DFT results

La4Ni2GaSi3BrF (R3m); r2SCAN+rVV10; net magnetic moment: 0.0 μB per atom
Na3Bi2O6 (C2); r²SCAN; net magnetic moment: 0.0 μB per atom
Sc15Mg6B18F2 (P31m); r²SCAN (remark: the magnetic order is undecided); net magnetic moment: 0.1 μB per atom
Sc3MgNi4 (R-3m); r²SCAN; net magnetic moment: 0.0 μB per atom